Calculated properties

Formula; System; Functional; Remark; Bond dissociation energy (BDE) at 0 K [eV]
Cl atom loss from gaseous MoF₂Cl₃ to form MoF₂Cl₂; -; B2GP-PLYP-D3(BJ)//ωB97X-D3(BJ); not checked against measurements; 2.37
the gas-phase dissociation BOF2 → BF2 + O; -; PBE0-D3(BJ)//ωB97X-D3(BJ); not checked against measurements; 5.64
the gas-phase dissociation Co(CO)(NO)(SMe2) → Co(NO)(SMe2) + CO; -; r2SCAN-D4//ωB97X-D3(BJ); not checked against measurements; 2.18
gas-phase dissociation EtCOMe → CH3CO + C2H5; parent molecule: 2-butanone; r2SCAN-D4//ωB97X-D3(BJ); not checked against measurements; 3.23
gas-phase dissociation GaCl3(SMe2) → GaCl2(SMe2) + Cl; -; PBE0-D3(BJ)//ωB97X-D3(BJ); not checked against measurements; 4.34
the gas-phase dissociation TaMeCl3 → TaMeCl2 + Cl; -; ωB97M-V//ωB97X-D3(BJ); "not checked against measurements; a ground state's spin is unsure"; 4.64
the gas-phase dissociation BH2(NH3) → BH2 + NH3; -; r2SCAN-D4//ωB97X-D3(BJ); not checked against measurements; 1.41
gas-phase dissociation EtPO3H2 → PO(OH)2 + C2H5; parent molecule: ethylphosphonic acid; B2GP-PLYP-D3(BJ)//ωB97X-D3(BJ); not checked against measurements; 3.79
gas-phase dissociation GaMe2(AsH3) → GaMe2 + AsH3; -; B2GP-PLYP-D3(BJ)//ωB97X-D3(BJ); not checked against measurements; 0.25
bond scission in a free YCl₃(AsH₃) molecule to form YCl₃ and AsH₃; -; ωB97M-V//ωB97X-D3(BJ); not checked against measurements; 0.71
gas-phase dissociation SiH2F(NsBu2) → SiHF(NsBu2) + H; -; PBE0-D3(BJ)//ωB97X-D3(BJ); not checked against measurements; 3.81
bond scission in a free HfCl₂(OH)₂ molecule to form HfCl₂(OH) and OH; -; CCSD(T)//ωB97X-D3(BJ); not checked against measurements; 5.76
Cl atom loss from gaseous HfCl₂Br to form HfClBr; -; CCSD(T)//ωB97X-D3(BJ); not checked against measurements; 5.10
O atom loss from gaseous MoO₂Cl₂(AsH₃) to form MoOCl₂(AsH₃); -; PBE0-D3(BJ)//ωB97X-D3(BJ); "not checked against measurements; a ground state's spin is unsure"; 5.43
Cl atom loss from gaseous Hf(SiCl₃)Cl₃ to form Hf(SiCl₃)Cl₂; -; ωB97M-V//ωB97X-D3(BJ); not checked against measurements; 5.44
gas-phase dissociation ZrMe3 → ZrMe2 + CH3; -; r2SCAN-D4//ωB97X-D3(BJ); "not checked against measurements; a ground state's spin is unsure"; 2.98